Calculated properties

We ran r2SCAN+rVV10 on the (112) surface of La2MgSb4 in P-4m2 and found that its surface energy is 0.83 J/m2.

We ran r2SCAN on Sc2S in P-3m1 and found that its bulk modulus is 79 GPa.

We ran HSE06 on ZnGa10O16 in R3m and found that its lattice thermal conductivity in its best direction at 300 K by the Boltzmann equation in HSE06 is 12.91 W/(m K) and its rise in the lattice thermal conductivity in HSE06 at 300 K with one isotope of each element is 0.87 %.

We ran r2SCAN on Ir3Ge5 in P21/c and found that its bulk modulus is 163 GPa.

We ran Boltzmann transport at a constant relaxation time (r2SCAN's bands fitted to HSE06's, with spin-orbit coupling) on chalcopyrite CuBS2 (temperature: 300, bands: hse06, doping: 19) and found that its Seebeck coefficient with 10¹⁹ holes per cm³ at 300 K from the bands alone is 318 μV/K, its conductivity mass with 10¹⁹ holes per cm³ at 300 K is 0.91 mₑ, its complexity factor with 10¹⁹ holes per cm³ at 300 K is 1.5, its peak power factor with holes at 300 K for 10 fs is 31.4 μW/(cm K²), its peak power factor with holes at 300 K for 10 fs along the best axis is 35.9 μW/(cm K²) and its ratio of the best axis's peak power factor with holes at 300 K to the worst axis's at that doping is 1.6.

We ran r2SCAN on rhombohedral cesium lead fluoride and found that its density is 5.97 g/cm³, its energy above competing phases is -15 meV/atom and its cohesive energy is 3.93 eV/atom. When CsPbF3 (Pm-3m) is measured, the density is 6 g/cm³.

When InAl(BO3)2 in R-3 is calculated with HSE06, the calculated least direct gap is 6.10 eV, the density is 4.73 g/cm³ and the energy above competing phases is 7 meV/atom.

We ran r2SCAN's bands fitted to HSE06's (with spin-orbit coupling) on spinel cadmium thioaluminate and found that its band gap of the bands used, in HSE06 with spin-orbit coupling is 3.49 eV.

We ran r2SCAN on ZnBe3Te4 in P-43m and found that its formation energy is -0.47 eV/atom.

We ran r2SCAN on Sc8C3N in R-3m and found that its density is 3.30 g/cm³, its energy above competing phases is -1 meV/atom, its cohesive energy is 5.79 eV/atom and its states at Fermi level is 0.41 per eV per atom.

We ran r2SCAN on KSrBAs2O8 in Cc and found that its volume is 15.0 Å³/atom.

We ran HSE06 on YGaTe2 in R-3m and found that its calculated band gap is 0.19 eV.

When ullmannite-type BiIrS (temperature: 600, carriers: electrons, doping: 19) is calculated with r2SCAN, the ratio of the best axis's peak power factor with electrons at 600 K by AMSET to the worst axis's at that doping is 1.0, the peak figure of merit with electrons at 600 K for an assumed lattice is 1.59, the electrons' deformation potential is 4.5 eV and the electronic permittivity, as AMSET was given it is 19.2.

When EuGe2-type calcium disilicide is calculated with vdW-DF-cx, the net magnetic moment is 0.00 μB/atom.

We ran r2SCAN+rVV10 on SbSe2 in Cmc21 and found that its formation energy is -0.23 eV/atom.

When Cu8In in I4/mmm is calculated with r2SCAN, the bulk modulus is 145 GPa.